| Formula | Case | Theory | Remark | Result |
|---|---|---|---|---|
| Cu in place of one Si atom 6.1 Å below the Si-terminated CoSi2(111) surface | - | BEEF-vdW on rescaled rev-vdW-DF2 geometries | the same calculation in rev-vdW-DF2 missed its lab check on pure metals; the thin clean slab is slightly more stable with its upper planes slid | E$_f$(Cu_Si) with respect to solid Cu and Si 1.24 eV |
| single Cl-for-Al substitution 4.1 Å under the mixed Al–Co termination of CoAl(110) | - | BEEF-vdW on rescaled rev-vdW-DF2 geometries | the same calculation in rev-vdW-DF2 missed its lab check on pure metals | Cl_Al defect formation energy with chemical potentials fixed by gas-phase HCl minus ½ H$_2$ for Cl and the elemental solid for Al 5.74 eV |
| Ga in place of one Si atom 0.4 Å below the Si-terminated NbSi2(10-12) surface | - | BEEF-vdW on rescaled rev-vdW-DF2 geometries | the same calculation in rev-vdW-DF2 missed its lab check on pure metals | formation energy of substitutional Ga at the Si site relative to GaH$_3$(g) − 3/2 H$_2$(g) and Si(s) -1.27 eV; segregation energy relative to the equivalent site 4.1 Å below the surface (negative if this site is favored) -0.53 eV |
| C in place of one Mo atom 0.7 Å below the stepped Mo(321) surface | C relaxes off the site | RPBE on rescaled rev-vdW-DF2 geometries | the same calculation in rev-vdW-DF2 missed its lab check on pure metals; metastable, as a structure with a displaced host atom lies lower | E$_{sub}$ (C from CH$_4$(g) − 2 H$_2$(g), Mo to Mo(s)) 2.47 eV; segregation energy relative to the equivalent site 4.0 Å below the surface (negative if this site is favored) -1.54 eV |